We ran r²SCAN on Co8Fe4SiGe3 (#221) and found that its density is 8.489 g/cm³, its mean distance to the nearest neighbour is 2.459 Å, its lattice constant a is 5.688 Å, its mean distance from Si to its 8 nearest neighbours is 2.456 Å and its mean distance from Ge to its 8 nearest neighbours is 2.461 Å.

We ran r2SCAN+D3(BJ)-ATM on In_{V} in cubic hafnium pyrovanadate (#205) (substituted fraction x = 1/8) and found that its net spin moment of the cell is 2 μB and its largest spin moment on one atom is 0.535 μB.

We ran r²SCAN on Cr5Mn (#12) and found that its density of states within about 0.2 eV of the Fermi level is 0.880 states/eV per atom.

When Sc substituting for Al in ZnAl2O4 spinel (Fd-3m) (1 in 16) is calculated with r²SCAN (remark: doubtful), the substitution energy is -0.57 eV.

We ran r²SCAN on Zn_{As} (next to 2 Hf and 4 La) in La4HfAs5 (#79) (substituted fraction x = 1/15) and found that its density of states within about 0.4 eV of the Fermi level is 0.322 states/eV per atom.

We ran PBEsol on CaAuMg2Ga (#42) and found that its bulk modulus is 52 GPa.

When neutral V_{Ga} (8-fold site) in Pd5CuGa6 (#12) (vs. pure elements, 36 atoms/cell) is calculated with r2SCAN+SOC (remark: doubtful: it includes the strain energy of another functional's geometry), the formation energy is 0.00 eV.

When Sc_{Ti} in Ti2MoCo (#225) (substituted fraction x = 1/16) is calculated with r2SCAN+SOC, the density of states within about 0.4 eV of the Fermi level is 0.933 states/eV per atom.

We ran rev-vdW-DF2 on a neutral Zn vacancy in Ag2ZnGeTe4 (I-42m) (32-atom cell) and found that its density of states within about 0.4 eV of the Fermi level is 0.402 states/eV per atom.

When a (010) film of Cu5Sb (~8 Å thick, outermost Sb replaced by Bi) is calculated with HISS, the work function is 4.19 eV.

We ran rVV10 on WAl5 (P6322) and found that its density of states within about 0.4 eV of the Fermi level is 0.197 states/eV per atom.

We ran HSE06 on neutral V_{Sr} in Sr2IrCu3Ga4 (#115) (30-atom simulation cell) and found that its density of states within about 0.4 eV of the Fermi level is 0.424 states/eV per atom.

We ran SevenNet-0 (machine-learned potential) on Ta5Pd (P-1) and found that its volume is 17.9 Å³ per atom.

We ran PBEsol on TiVW (#129) and found that its lowest optical phonon at the zone centre (negative if imaginary) is 56.19 cm⁻¹.

We ran r2SCAN+D3(BJ)-ATM on neutral V_{F} (7-fold site) in ordered Ba0.8Ca0.2F2 (#87) (vs. pure elements, 30 atoms/cell) and found that its formation energy is 6.78 eV.

We ran HSE06 on a neutral Mo vacancy in MoCr4 (I4/m) (25-atom cell, Mo-rich) (remark: doubtful: it includes the strain energy of another functional's geometry) and found that its formation energy is 4.02 eV.